Task: estimate the r²SCAN on r²SCAN+rVV10 geometries result for a surface W atom (bonded to 10 W, and to N and Si of the adsorbate; 0.1 Å above the adsorbate-free surface's top heavy atom) beside reacted SiH3(NiPr2) (split into C6H16NSi (on W) and H (on W)) on clean W(110) (coverage 0.88 per nm²) (remark: other products may be lower).
Answer: ground-state q_Bader(W) 0.34 e and final-state Bader charge of W, including the core-hole charge -0.27 e